Simulation summary

formula	symmetry	theory	theoretical band-gap energy [eV]
orthorhombic calcium scandate	Pnma, orthorhombic	an optimally tuned hybrid	6.04
orthorhombic Al1 Hf1 Zn1	Cmmm, orthorhombic	r²SCAN	0.00